Computed values

We ran PET-OMAD-S (machine-learned potential) on ordered Mg0.6Cd0.4O (I4/mmm) (+2.4% biaxial strain in the (100) plane) and found that its energy relative to the unstrained cell is 10.92 meV/atom and its mean in-plane stress, positive in tension is 6.335 GPa.
When ZrSiO4 (F-43m) is calculated with SevenNet-l3i5 (machine-learned potential), the formation energy is -2.98 eV/atom. Experimentally, ZrSiO4 (zircon, I41/amd) has a formation enthalpy of -2033.4 kJ/mol.